Computed values

GFN1-xTB (tight binding) run on B₈N₆PAs [Pmm2], under 1.5 GPa finished: volume per atom = 10 A^3/atom
PBEsol run on TiSi₂GeO₈ [P1̄], under 8 GPa finished: volume per atom = 9 A^3/atom
PBEsol run on indium vanadium arsenide (In₃V₂As₃) [R32] finished: volume per atom = 19 A^3/atom
GFN1-xTB (tight binding) run on niobium tungsten selenide (NbW₃Se₈) [Imm2], uniaxial strain ε = -4.5% along [001] finished: volume per atom = 18 A^3/atom